Q: What does DFT-r2SCAN give for As4O12Si3 (space group I-43d, no. 220)?
A: The theoretical density is 3.52 g/cm3, the decomposition energy ΔEd (compound minus competing phases) is 43 meV per atom and the cohesive energy of the solid is 5.19 eV/atom.